crystal  symmetry  case  theory  result
B2 nickel monoaluminide  No. 221  beryllium dopant on a nickel site, 1/16 substitution  PBEsol  DOS within ~0.4 eV of E_F 0.398 states/eV per atom
monoclinic Y4AsPSe2  No. 10  tellurium dopant on a phosphorus site, 1/4 substitution  HSE12s  DOS within ~0.4 eV of E_F 0.292 states/eV per atom
orthorhombic HfZr2PtAu2Al3  No. 38  copper dopant on a gold site, 1/8 substitution  r2SCAN  DOS within ~0.4 eV of E_F 0.375 states/eV per atom
monoclinic HfTaSn2S8  No. 12  germanium dopant on a tin site, 1/4 substitution  HISS+SOC  DOS within ~0.4 eV of E_F 0.163 states/eV per atom
Si7C3  Cm  Bi substituting for Si (site 4 of 7), 1 in 21  HSE06  DOS within ~0.4 eV of E_F 0.107 states/eV per atom
rhombohedral YScSe2  No. 160  neutral yttrium vacancy, 28-atom supercell  r²SCAN+SOC  DOS within ~0.4 eV of E_F 0.407 states/eV per atom
monoclinic TaW3Mo3N7  No. 8  neutral tungsten vacancy (site 2 of 3), 42-atom supercell  TM  DOS within ~0.4 eV of E_F 0.428 states/eV per atom
tetragonal CoPt4Ni2Cu  No. 99  palladium dopant on a nickel site (site 2 of 2), 5.56% Pd doping  optPBE-vdW  DOS within ~0.4 eV of E_F 1.226 states/eV per atom; electron spin polarization in an energy window around E_F -32.36 %; total magnetization of the cell 39.29 μB; highest spin moment of any atom 1.884 μB
hexagonal La2Ni2SbP  No. 187  gold dopant on a nickel site (next to 3 Sb), 1/8 substitution  WC  DOS within ~0.4 eV of E_F 0.636 states/eV per atom
tetragonal Ca2AgZn4Ge3  No. 115  -  HSEsol  DOS within ~0.4 eV of E_F 0.210 states/eV per atom
hexagonal La2Cu3Si  No. 194  neutral copper vacancy, 36-atom supercell  PBEsol  DOS within ~0.4 eV of E_F 0.447 states/eV per atom
YMnPt6  P4/mmm  neutral H interstitial, 32-atom cell  HSE06  DOS within ~0.4 eV of E_F 0.449 states/eV per atom; electron spin polarization in an energy window around E_F -1.47 %; total magnetization of the cell 23.36 μB; highest spin moment of any atom 4.378 μB